{"compound": "InAl3As3P", "space_group": "No. 6", "method": "MS2", "remark": "doubtful: it includes the strain energy of another functional's geometry", "energy of mixing from InAl3As4 and InAl3P4 in the Pmm2 structure [meV/atom]": 3.698}